Task: estimate the SG4 result for TiPt4SSe9 [P3m1] (remark: doubtful: it includes the strain energy of another functional's geometry).
Answer: heat of formation -0.50 eV per atom

Task: estimate the DFT-PBEsol result for CrB-type niobium monoboride (+3% biaxial strain in the (010) plane, other dimensions held).
Answer: calculated bandgap energy 0.00 eV
In the lab, unstrained NbB (B_f, Cmcm) shows a band gap of 0 eV (a metal, no gap).